First-principles data

formula	space group	case	functional	remark	result
ordered Mg0.25Zn0.75O	Cmcm, orthorhombic	-	r2SCAN+rVV10	-	average volume per atom 12.2 Å^3/atom
iron nickel germanide FeNi6Ge	P4/mmm, tetragonal	substitutional Pt on the Fe site (Pt_Fe), 1 in 4	optB86b-vdW	doubtful: it includes the strain energy of another functional's geometry	ΔE_sub 0.30 eV
BaVAsO6	P312, trigonal	-	r2SCAN	-	average volume per atom 13.7 Å^3/atom
sodium cadmium germanide Na6CdGe2	C2/m, monoclinic	-	r2SCAN+SOC	-	mean density of states in a window of roughly ±0.4 eV centred on E_F 0.125 states/eV per atom